HSE06 gives Y replacing Ti in cubic SrTiO₃ in Pm3̄m, #221 a shortest Y–O separation, defect charge +1 of 2.12 Å and a Δr(Y) from the lattice site, q = +1 of 0.14 Å.